DFT results

## orthorhombic Zr2BiSb3 [Fmm2]
HSE06 hybrid DFT results
computed band gap: 0.00 eV